monoclinic NH4AlBP2O8(OH) in P21/c, #14; DFT (r2SCAN); m_e* (DOS) 0.58 m_e; CB effective density of states at 300 K 1.1e+19 cm⁻³; energy separation to the next conduction band 1.24 eV; effective mass (holes) 4.4 m_e; density of states effective mass of holes 11 m_e; N_V (300 K) 9.5e+20 cm⁻³
monoclinic Na2LiGdI6 in C2, #5; r2SCAN+rVV10; m_e* (DOS) 30 m_e; CB effective density of states at 300 K 4.1e+21 cm⁻³; energy of the next same-spin conduction band above the lowest conduction band 0.03 eV; energy offset to the CBM of the other spin channel 0.77 eV; effective mass (holes) 1.8 m_e; density of states effective mass of holes 2.5 m_e
triclinic C24H27NO6 in P1, #1; r2SCAN+rVV10; m_e* (DOS) 7.5 m_e; CB effective density of states at 300 K 5.2e+20 cm⁻³; energy separation to the next conduction band 0.66 eV; effective mass (holes) 4.0 m_e; density of states effective mass of holes 5.8 m_e; N_V (300 K) 3.5e+20 cm⁻³
monoclinic Na2Ag2PuSe4 in C2/m, #12; DFT (r2SCAN); m_e* (DOS) 10 m_e; CB effective density of states at 300 K 8.4e+20 cm⁻³; energy of the next same-spin conduction band above the lowest conduction band 0.08 eV; effective mass (holes) 1.2 m_e; density of states effective mass of holes 2.6 m_e; N_V (300 K) 1e+20 cm⁻³
orthorhombic CsKPdS2 in Imm2, #44; r2SCAN+rVV10; m_e* (DOS) 3.8 m_e; CB effective density of states at 300 K 1.9e+20 cm⁻³; energy separation to the next conduction band 2.23 eV; effective mass (holes) 1.3 m_e; density of states effective mass of holes 1.4 m_e; N_V (300 K) 4.3e+19 cm⁻³
monoclinic RbH2AsO3Se in Cm, #8; DFT (r2SCAN); m_e* (DOS) 0.58 m_e; CB effective density of states at 300 K 1.1e+19 cm⁻³; energy separation to the next conduction band 2.39 eV; effective mass (holes) 4.8 m_e; density of states effective mass of holes 10 m_e; N_V (300 K) 8.3e+20 cm⁻³
monoclinic Tl2CaF8 in C2/m, #12; DFT (r2SCAN); m_e* (DOS) 0.62 m_e; CB effective density of states at 300 K 1.2e+19 cm⁻³; energy separation to the next conduction band 2.36 eV; effective mass (holes) 5.9 m_e; density of states effective mass of holes 15 m_e; N_V (300 K) 1.5e+21 cm⁻³
monoclinic NaAlF5 in C2/c, #15; DFT (r2SCAN); m_e* (DOS) 6.5 m_e; CB effective density of states at 300 K 4.2e+20 cm⁻³; energy of the next same-spin conduction band above the lowest conduction band 0.00 eV; effective mass (holes) 8.7 m_e; density of states effective mass of holes 7.4 m_e; N_V (300 K) 5.1e+20 cm⁻³
monoclinic RbK(O2)3 in C2/m, #12; DFT (r2SCAN); m_e* (DOS) 10 m_e; CB effective density of states at 300 K 8.4e+20 cm⁻³; energy of the next same-spin conduction band above the lowest conduction band 0.25 eV; effective mass (holes) 3.9 m_e; density of states effective mass of holes 9.6 m_e; N_V (300 K) 7.5e+20 cm⁻³
tetragonal K3PtH5 in P4/mbm, #127; DFT (r2SCAN); m_e* (DOS) 3.3 m_e; CB effective density of states at 300 K 1.5e+20 cm⁻³; energy separation to the next conduction band 0.00 eV; effective mass (holes) 2.1 m_e; density of states effective mass of holes 1.9 m_e; N_V (300 K) 6.7e+19 cm⁻³
monoclinic SrZn2Br6 in C2/c, #15; r2SCAN+rVV10; m_e* (DOS) 0.39 m_e; CB effective density of states at 300 K 6.1e+18 cm⁻³; energy separation to the next conduction band 0.93 eV; effective mass (holes) 3.6 m_e; density of states effective mass of holes 7.6 m_e; N_V (300 K) 5.3e+20 cm⁻³
tetragonal Fr2NbSCl5 in I4mm, #107; r2SCAN+rVV10; m_e* (DOS) 2.8 m_e; CB effective density of states at 300 K 1.2e+20 cm⁻³; energy separation to the next conduction band 0.68 eV; effective mass (holes) 3.4 m_e; density of states effective mass of holes 6.3 m_e; N_V (300 K) 4e+20 cm⁻³
monoclinic C2H3Cl3 in P21/c, #14; r2SCAN+rVV10; m_e* (DOS) 3.9 m_e; CB effective density of states at 300 K 1.9e+20 cm⁻³; energy separation to the next conduction band 0.00 eV; effective mass (holes) 5.4 m_e; density of states effective mass of holes 8.3 m_e; N_V (300 K) 6e+20 cm⁻³
monoclinic LiPbI3 in P21/m, #11; r2SCAN+rVV10; m_e* (DOS) 0.75 m_e; CB effective density of states at 300 K 1.6e+19 cm⁻³; energy separation to the next conduction band 0.10 eV; effective mass (holes) 1.4 m_e; density of states effective mass of holes 3.8 m_e; N_V (300 K) 1.9e+20 cm⁻³
RbLi3Np2S6 in C2/m; r2SCAN+rVV10; m_e* (DOS) 14 m_e; CB effective density of states at 300 K 1.4e+21 cm⁻³; energy of the next same-spin conduction band above the lowest conduction band 0.00 eV; effective mass (holes) 2.0 m_e; density of states effective mass of holes 2.6 m_e; N_V (300 K) 1e+20 cm⁻³
monoclinic RaBi2F8 in C2/m, #12; DFT (r2SCAN); m_e* (DOS) 1.4 m_e; CB effective density of states at 300 K 4.3e+19 cm⁻³; energy separation to the next conduction band 0.98 eV; effective mass (holes) 1.7 m_e; density of states effective mass of holes 2.7 m_e; N_V (300 K) 1.1e+20 cm⁻³
α-Mn2V2O7; r2SCAN+U; m_e* (DOS) 4.6 m_e; CB effective density of states at 300 K 2.5e+20 cm⁻³; energy of the next same-spin conduction band above the lowest conduction band 0.01 eV; energy offset to the CBM of the other spin channel 0.36 eV; effective mass (holes) 4.4 m_e; density of states effective mass of holes 3.8 m_e
tribasic lead sulfate (Pb4O2(SO4)(OH)2); r2SCAN+rVV10; m_e* (DOS) 0.95 m_e; CB effective density of states at 300 K 2.3e+19 cm⁻³; energy separation to the next conduction band 0.37 eV; effective mass (holes) 2.0 m_e; density of states effective mass of holes 3.9 m_e; N_V (300 K) 1.9e+20 cm⁻³
triclinic Ca(ClO4)2·4H2O in P-1, #2; r2SCAN+rVV10; m_e* (DOS) 0.58 m_e; CB effective density of states at 300 K 1.1e+19 cm⁻³; energy separation to the next conduction band 0.77 eV; effective mass (holes) 30 m_e; density of states effective mass of holes 15 m_e; N_V (300 K) 1.4e+21 cm⁻³
ZnNiF5 in C2/c; r2SCAN+U; m_e* (DOS) 2.9 m_e; CB effective density of states at 300 K 1.3e+20 cm⁻³; energy of the next same-spin conduction band above the lowest conduction band 0.33 eV; effective mass (holes) 6.8 m_e; density of states effective mass of holes 11 m_e; N_V (300 K) 9e+20 cm⁻³
monoclinic SrCa4Se5 in C2/m, #12; r2SCAN+rVV10; m_e* (DOS) 0.99 m_e; CB effective density of states at 300 K 2.5e+19 cm⁻³; energy separation to the next conduction band 1.12 eV; effective mass (holes) 0.77 m_e; density of states effective mass of holes 1.4 m_e; N_V (300 K) 4.1e+19 cm⁻³
tetragonal Cu4TiTe4 in I-42m, #121; DFT (r2SCAN); m_e* (DOS) 2.3 m_e; CB effective density of states at 300 K 8.6e+19 cm⁻³; energy separation to the next conduction band 0.06 eV; effective mass (holes) 1.2 m_e; density of states effective mass of holes 3.7 m_e; N_V (300 K) 1.8e+20 cm⁻³
rhombohedral RbLaO2 in R-3m, #166; DFT (r2SCAN); m_e* (DOS) 1.5 m_e; CB effective density of states at 300 K 4.8e+19 cm⁻³; energy separation to the next conduction band 1.69 eV; effective mass (holes) 2.2 m_e; density of states effective mass of holes 8.6 m_e; N_V (300 K) 6.3e+20 cm⁻³
Mg2SnS4 in Pnma; DFT (r2SCAN); m_e* (DOS) 1.6 m_e; CB effective density of states at 300 K 4.9e+19 cm⁻³; energy separation to the next conduction band 0.00 eV; effective mass (holes) 1.8 m_e; density of states effective mass of holes 3.1 m_e; N_V (300 K) 1.4e+20 cm⁻³